{"compound": "tetragonal barium ditelluride", "space_group": "I4/mcm", "method": "r2SCAN+rVV10", "net magnetization [Bohr magnetons per atom]": 0.00}
{"compound": "monoclinic Zr10Hf2YC8O8", "space_group": "C2/m", "method": "r2SCAN meta-GGA", "formation enthalpy [eV per atom]": -2.11}
{"compound": "Ta4RhPt7", "space_group": "C2", "method": "r2SCAN meta-GGA", "compression modulus [GPa]": 274}
{"compound": "monoclinic Al16Gd12La4O47", "space_group": "Pm", "method": "r2SCAN meta-GGA", "maximum magnetic moment on an individual atom [μ_B]": 6.88, "magnetisation μ0M [T]": 0.00, "lowest energy among non-FM spin configurations, referenced to FM [meV per magnetic atom]": -2}
{"compound": "orthorhombic CuLi3O2", "space_group": "Ibam", "system": "lithium vacancy defect (VLi)", "method": "the study of a defect (r2SCAN, against HSE06's band edges)", "defect formation energy E_f (EF at midgap, most favorable chemical potentials) [eV]": -0.86}
{"compound": "tetragonal AlNiLiO4", "space_group": "P4_122", "method": "r2SCAN+U", "net magnetization [Bohr magnetons per atom]": 0.00}
{"compound": "hexagonal Hf4Cu3K5O12", "space_group": "P-62m", "method": "HSEsol", "cell volume per atom [Å3/atom]": 14.4}
{"compound": "monoclinic MoY2O6", "method": "r2SCAN meta-GGA", "formation enthalpy [eV per atom]": -3.21}
{"compound": "orthorhombic CuFeO5P", "space_group": "Pnma", "method": "r2SCAN+U", "net magnetization [Bohr magnetons per atom]": 0.00}
{"compound": "monoclinic Ba2BiV2O11P (10-1)", "space_group": "P2_1/c", "method": "r2SCAN meta-GGA", "E_surf [J m-2]": 0.48}
{"compound": "Sr16CuCo7Mo8O48", "space_group": "P-1", "method": "r2SCAN+U", "formation enthalpy [eV per atom]": -2.48}
{"compound": "Hf12O23", "space_group": "Cm", "system": "(010) surface", "method": "r2SCAN meta-GGA", "E_surf [J m-2]": 1.18}
{"compound": "cubic Pt2TiLi (331)", "space_group": "Fm-3m", "method": "DFT (PBEsol)", "E_surf [J m-2]": 1.65}
{"compound": "orthorhombic silver orthomolybdate (010)", "space_group": "Cmcm", "system": "slab: large", "method": "the study of adsorption in HSE06+D4 (starting from r2SCAN+rVV10's structures)", "HSE06-D4 adsorption energy of CO [eV]": -0.41}
{"compound": "tetragonal Li8Na2O5", "space_group": "P4/nmm", "method": "evGW0 from r2SCAN", "evGW0 direct band gap [eV]": 7.52}
{"compound": "tetragonal Al3Co3La", "space_group": "P4/nmm", "method": "r2SCAN meta-GGA", "compression modulus [GPa]": 69}